First-principles data

We ran r²SCAN on the Ag4 Lu1 (101) surface in I4/m (10.5-Å-thick slab) and found that its mean nearest-neighbour distance is 2.882 angstrom, its film thickness measured between the outermost atomic centers is 9.678 angstrom and its shortest nearest-neighbor distance is 2.841 angstrom.
When the La1 Pb1 Pd1 (101̄0) surface in P6̄2m (20.1-Å-thick slab) is calculated with r²SCAN, the mean nearest-neighbour distance is 2.979 angstrom, the film thickness measured between the outermost atomic centers is 18.71 angstrom and the shortest nearest-neighbor distance is 2.878 angstrom.
When a (110) thin film of ordered Hg₀.₅Zn₀.₅S (around 8 Å in thickness, indices relative to the ordered structure's axes, outermost S exchanged for Se) is calculated with GGA-PBEsol, the mean nearest-neighbour distance is 2.343 angstrom, the geometric thickness (center to center of the outermost atoms) is 6.939 angstrom and the shortest interatomic distance between a substituted site and the remainder of the film is 2.378 angstrom.
We ran GGA-PBEsol on the Ge2 Mn1 Ni1 Sr1 (100) surface in I4̄m2 (8.3-Å-thick slab) and found that its mean nearest-neighbour distance is 2.497 angstrom, its film thickness measured between the outermost atomic centers is 6.410 angstrom and its shortest nearest-neighbor distance is 2.293 angstrom.
When the Al4 Cu1 Ni1 Ru2 (100) surface in I4mm (6.0-Å-thick slab) is calculated with r²SCAN, the mean nearest-neighbour distance is 2.505 angstrom, the film thickness measured between the outermost atomic centers is 4.232 angstrom and the shortest nearest-neighbor distance is 2.436 angstrom.
We ran r²SCAN on the Cd1 Hg2 S3 (100) surface in Cmc2₁ (12.4-Å-thick slab) and found that its mean nearest-neighbour distance is 2.469 angstrom, its film thickness measured between the outermost atomic centers is 10.45 angstrom and its shortest nearest-neighbor distance is 2.354 angstrom.
When the Pd5 Ta1 Zn4 (110) surface in P4/mmm (6.0-Å-thick slab) is calculated with r²SCAN, the mean nearest-neighbour distance is 2.625 angstrom, the film thickness measured between the outermost atomic centers is 4.205 angstrom and the shortest nearest-neighbor distance is 2.583 angstrom.
When the Al1 Co1 Cu1 Ru1 (110) surface in F4̄3m (4.1-Å-thick slab) is calculated with GGA-PBEsol, the mean nearest-neighbour distance is 2.488 angstrom, the film thickness measured between the outermost atomic centers is 2.628 angstrom and the shortest nearest-neighbor distance is 2.482 angstrom.